Simulation summary

Within PBEsol on rescaled r²SCAN geometries, a free-standing 0.83 nm thick (111) film of Cu (space group Fm-3m) (4 atomic layers) is found to have a density of states at the Fermi level of 0.327 states/(eV atom).

Within RPBE on rescaled r²SCAN geometries, a substrate-free layer, 0.19 nm thick, parallel to the (100) plane of cubic rhodium metal (space group Fm-3m) (1 monolayer) is found to have a density of states at the Fermi level of 2.06 states/(eV atom).

Randomly placed S atoms on C sites in TaC (space group Fm-3m) (12.0 per 100 lattice sites, or 24% of the C sites) was studied in PBEsol, where its density of states at the Fermi level equals 0.36 states/(eV atom).

Within r²SCAN on PBEsol geometries, randomly placed B atoms on Si sites in MoSi2 (space group I4/mmm) (12.2 per 100 lattice sites, or 18% of the Si sites) is found to have a density of states at the Fermi level of 0.31 states/(eV atom).

Within r2SCAN, a free-standing [100] NW (diameter 0.47 nm) of orthorhombic titanium disilicide (space group Fddd) (crystal axes a, b, c in increasing length, each repeating unit containing 6 atoms as Ti2Si4) (remark: partly reconstructed from the ideal cut; magnetic here, unlike the bulk, perhaps spuriously; another spin state competes) is found to have a smeared DOS at E_F (Fermi level inside the gap) of 0.0043 states/(eV atom).

Randomly placed interstitial C atoms in NiAl (space group Pm-3m) (2.8 per 100 lattice sites, begun on the site that a learned potential chose) was studied in r²SCAN on PBEsol geometries (remark: the interstitials may not be on their most stable site; many interstitials left their starting site), where its density of states at the Fermi level equals 0.35 states/(eV atom).

Within PBEsol + non-self-consistent spin-orbit coupling on rescaled r²SCAN geometries, a free-standing 0.45 nm thick (110) film of Mo (space group Im-3m) (2 atomic layers) is found to have a density of states at the Fermi level of 0.985 states/(eV atom).

Within PBEsol, atomic site-swapping disorder in cubic lithium aluminide (space group Fd-3m) (chemical long-range order 0.75 on a scale from 0 for random to 1 for ordered) is found to have a density of states at the Fermi level of 0.24 states/(eV atom) and an energy per atom relative to the perfect crystal of 0.046 eV per atom.

A free-standing 2.98 nm thick (100) film of Ta (space group Im-3m) (18 atomic layers) was studied in r2SCAN, where its density of states at the Fermi level equals 1.05 states/(eV atom).

Within PBEsol, amorphous solid FeSi2 (melt-quenched, begun with parallel moments) (remark: a learned potential made the glass) is found to have a density of states at the Fermi level of 0.32 states/(eV atom) and an energy above the P4/mmm crystal of 0.210 eV/atom.

A random distribution of silicon vacancies in hexagonal tantalum disilicide (space group P6_222) (concentration 18% on the silicon sublattice, 12.2 per 100 sites overall) was studied in LDA on PBEsol geometries, where its density of states at the Fermi level equals 0.44 states/(eV atom).

Within PBEsol + non-self-consistent spin-orbit coupling, a substrate-free layer, 4.98 nm thick, parallel to the (111) plane of cubic platinum (space group Fm-3m) (22-layer slab) is found to have a density of states at the Fermi level of 1.77 states/(eV atom).

Within r2SCAN, a free-standing [111] NW (diameter 1.73 nm) of cubic niobium (space group Im-3m) (periodic cell containing 37 atoms) (remark: magnetic here, unlike the bulk, perhaps spuriously; functionals differ widely on its moments; its moments gain little, and may vanish with more k-points; another spin state competes) is found to have a density of states at the Fermi level of 1.04 states/(eV atom).

Within r²SCAN on PBEsol geometries, V randomly substituted for Si in hexagonal vanadium disilicide (space group P6_222) (concentration 5% on the silicon sublattice, 3.2 per 100 sites overall) is found to have a density of states at the Fermi level of 0.55 states/(eV atom).

A random distribution of nitrogen vacancies in trigonal ditantalum nitride (space group P-3m1) (concentration 18% on the nitrogen sublattice, 6.1 per 100 sites overall) was studied in LDA on PBEsol geometries (remark: a cell changed shape, which a film might not allow), where its density of states at the Fermi level equals 0.48 states/(eV atom).

A substrate-free layer, 1.78 nm thick, parallel to the (10-10) plane of hexagonal tantalum nitride (space group P-6m2) (asymmetric slab of 14 atomic layers, Ta-terminated top surface) was studied in PBEsol on rescaled r²SCAN geometries, where its density of states at the Fermi level equals 0.279 states/(eV atom).

A substrate-free layer, 2.33 nm thick, parallel to the (110) plane of cubic IrAl (space group Pm-3m) (11-layer slab) was studied in PBEsol + non-self-consistent spin-orbit coupling on rescaled r²SCAN geometries, where its density of states at the Fermi level equals 0.229 states/(eV atom).

A free-standing 1.11 nm thick (0001) film of MoP (space group P-6m2) (7 atomic layers, both faces Mo-terminated) was studied in PBEsol on rescaled r²SCAN geometries, where its density of states at the Fermi level equals 0.924 states/(eV atom).

Atomic site-swapping disorder in cubic Al2Ca (space group Fd-3m) (chemical long-range order 0.01 on a scale from 0 for random to 1 for ordered) was studied in r²SCAN on PBEsol geometries (remark: the lattice partly rebuilt itself on relaxing; a cell changed shape, which a film might not allow), where its density of states at the Fermi level equals 0.43 states/(eV atom) and its energy per atom relative to the perfect crystal equals 0.220 eV per atom.

A substrate-free layer, 2.99 nm thick, parallel to the (0001) plane of hexagonal ruthenium (space group P6_3/mmc) (14-layer slab) was studied in PBEsol on rescaled r²SCAN geometries, where its density of states at the Fermi level equals 0.922 states/(eV atom).

Within PBEsol, randomly distributed N interstitials in tetragonal copper dialuminide (space group I4/mcm) (concentration of 2.9 per 100 host sites) is found to have a density of states at the Fermi level of 0.32 states/(eV atom).

A free-standing 1 nm diameter [110] nanowire of CoSi (space group P213) (46 atoms per repeat, as Co23Si23) was studied in PBEsol on rescaled r²SCAN geometries (remark: another spin state competes), where its density of states at the Fermi level equals 0.740 states/(eV atom).

A free-standing 0.41 nm thick (111) film of CoAl (space group Pm-3m) (5 atomic layers, both faces Al-terminated) was studied in RPBE on rescaled PBEsol geometries, where its density of states at the Fermi level equals 1.83 states/(eV atom).

Randomly distributed substitutional N on C sites in hexagonal tungsten carbide (space group P-6m2) (concentration 6% on the carbon sublattice, 2.9 per 100 sites overall) was studied in LDA on PBEsol geometries, where its density of states at the Fermi level equals 0.11 states/(eV atom).